Computed values

Task: estimate the r²SCAN+U result for BeGeN2 (Pna2_1).
Answer: formation energy -0.76 eV per atom